DFT results

Formula  Space group  Case  experiment  Theory  Result
Na2S  #194  -  Na2S (Fm-3m): density 1.856 g/cm³ (293 K)  PBEsol  mass density 2.159 g/cm3; mean NN distance 2.824 angstrom; lattice constant a 4.632 angstrom; c-axis length 6.462 angstrom; avg. 1NN shell distance (Na site) 3.057 angstrom
BiCl3  #147  -  BiCl3 (Pna21): density 4.75 g/cm³ (printed as specific gravity)  PBE+D3(BJ)  mass density 3.897 g/cm3; mean NN distance 2.732 angstrom; lattice constant a 6.942 angstrom; c-axis length 19.32 angstrom; average nearest-neighbor distance at the 2-coordinate Cl site 2.738 angstrom
Se  #152  -  density 4810 kg/m³ (grey), a = 4.364, c = 4.959 Å (grey, hexagonal (A8), 293 K)  PBEsol  mass density 5.461 g/cm3; mean NN distance 2.439 angstrom; lattice constant a 4.029 angstrom; c-axis length 5.123 angstrom; average nearest-neighbor distance at the 2-coordinate Se site 2.439 angstrom
Fe4ScLa  #216  +1% uniaxial strain along [001]  -  PBEsol  mass density 7.566 g/cm3; mean NN distance 2.631 angstrom; minimum first-shell coordination distance d_min of Fe 2.480 angstrom; maximum distance from Fe to its first-shell neighbors 2.531 angstrom; average Poisson strain -0.354 %